LiBa4NiW2O12 (C2/m, monoclinic)
functional: r2SCAN+U
relative mass loss Δm/m0 for the first O2 release step: 0.5 %

Ba2NiIrO6 (P3m1, trigonal)
functional: r2SCAN+U
relative mass loss Δm/m0 for the first O2 release step: 3.6 %